First-principles data

When I$_\text{S}$ (next to 3 Mo) in MoW$_3$S$_2$Se$_6$ (space group P3m1) (1 out of 6) is calculated with r²SCAN (remark: doubtful: the moment doesn't fit the electron count, so bands are partly filled on this k-mesh), the net μ$_{spin}$ per cell is 0.577 Bohr magnetons and the maximum local spin moment is 0.136 Bohr magnetons.

We ran SevenNet-0+D3(BJ) (machine-learned potential) on Ga$_3$InSe$_4$ (space group Cm) and found that its lowest zone-centre optic mode frequency (negative when imaginary) is 36.09 cm⁻¹.

We ran HSEsol on a (11-20) film of elemental bismuth (Bi) (approx. thickness 12 Å, In instead of the outermost Bi) (remark: doubtful: this k-mesh is coarse for a metal) and found that its work function φ is 3.9 eV.

When the (111) surface of Ru (space group Fm-3m) (4.3 Å film) is calculated with GGA-PBE, the density of states within about 0.2 eV of the Fermi energy is 1.430 states/eV per atom.

When N$_\text{O}$ (site 7 of 9) in lanthanum yttriate (LaYO$_3$) (space group P3m1) (x_N = 11.1%) is calculated with GGA-PBE (remark: doubtful: the moment doesn't fit the electron count, so bands are partly filled on this k-mesh), the net μ$_{spin}$ per cell is 0.510 Bohr magnetons and the maximum local spin moment is 0.259 Bohr magnetons.

When the (1 0 0) face of stishovite (silicon(IV) oxide) (space group P4$_2$/mnm) (film thickness 6.3 Å) is calculated with GGA-PBEsol, the ionization potential (IP) is 8.8 eV. As measured, SiO2 (amorphous) has an ionisation energy of 9.4 eV.

We ran PET-OMat-S (machine-learned potential) on Hg$_5$STe$_4$ (space group R3m) and found that its ΔH$_f$ is -0.1 eV/atom.

When the (0 0 1) face of indium sesquioxide (In$_2$O$_3$) (space group C2/c) (film thickness 7.9 Å) is calculated with r²SCAN, the conduction band minimum below the vacuum level is 4.7 eV. As measured, In2O3 (Ia-3) has an electron affinity of 4.45 eV.

We ran LDA on the (1 1 0) face of Pb$_2$SSe (space group P4mm) (film thickness 12.3 Å) and found that its ionization potential (IP) is 4.6 eV.

When MnP-type CrP (space group Pnma) is calculated with optB88-vdW, the density of states within about 0.2 eV of the Fermi energy is 0.797 states/eV per atom.

We ran SevenNet-0 (machine-learned potential) on ZnSn$_3$O$_4$ (space group Pmm2) (remark: doubtful: it includes the strain energy of another functional's geometry) and found that its ΔH$_f$ is -1.3 eV/atom.

When InAl3GaSb5 (space group Pm) is calculated with GGA-PBEsol, the average electron effective mass is 0.13 m₀.

When CuAu-ordered InGaSb2 (space group P-4m2) is calculated with GGA-PBE, the cell volume per atom is 34 Å3/atom.

When neutral V$_\text{Ti}$ (next to 3 Hf and 9 Ti) in Ti$_2$Hf (space group P$\bar{3}$m1) (24-atom supercell) is calculated with GGA-PBEsol, the mean outward displacement of first-shell atoms from the defect site is -0.039 Å and the largest displacement magnitude among host-lattice atoms is 0.116 Å.

We ran revTPSS on the (1 1 0) face of rock-salt lithium chloride (film thickness 14.3 Å) (remark: doubtful: it includes the strain energy of another functional's geometry) and found that its surface energy γ is 0.3 J/m2.

We ran GGA-PBEsol on orthorhombic nickel monogermanide and found that its ΔH$_f$ is -0.4 eV/atom.

When the (11-20) surface of CGeSi6 (space group P3m1) (7.4 Å film) is calculated with GGA-PBE, the conduction band minimum below the vacuum level is 4.4 eV.

We ran LDA on Sb$_\text{Si}$ (10-fold site) in CuPdSi$_2$Ge$_2$ (space group R3m) (1 out of 8) (remark: doubtful: it includes the strain energy of another functional's geometry) and found that its substitution energy E$_{sub}$ is 0.4 eV.

When B substituting for C in LiC (space group Immm) (1 in 16) is calculated with SCAN (remark: doubtful: it includes the strain energy of another functional's geometry), the substitution energy E$_{sub}$ is 2.6 eV.

When neutral H$_\text{i}$ in trigonal elemental selenium (+3% biaxial (0001) strain, 27-atom supercell, elemental reference states) is calculated with LDA (remark: doubtful: it includes the strain energy of another functional's geometry), the E$_{form}$ is 0.4 eV.

We ran LDA on the (1 1 0) face of SnInAu (space group C2/m) (film thickness 10.7 Å) (remark: doubtful: it includes the strain energy of another functional's geometry) and found that its surface energy γ is 0.8 J/m2.

When Hf$_\text{Zr}$ (next to 2 C and 4 N) in Zr$_2$CN (space group P4/mmm) (1 out of 16) is calculated with GGA-PBEsol, the a is 3.259 Å, the lattice constant c is 4.602 Å, the average bond length at the dopant site (6 nearest neighbors) is 2.282 Å and the volumetric strain based on volume per atom is -0.217 %.

We ran GGA-PBEsol on molybdenum mononitride (MoN) (space group Amm2) (ε$_{biaxial}$ = -3%, strain plane (10$\bar{1}$0)) and found that its a is 2.741 Å, its unit cell dimension b is 2.759 Å and its lattice constant c is 5.035 Å.

When CoFeO$_4$ (space group P2/m) is calculated with optB88-vdW, the density of states within about 0.2 eV of the Fermi energy is 0.673 states/eV per atom, the spin polarization ratio near the Fermi energy is -71.14 % and the maximum local spin moment is 2.038 Bohr magnetons.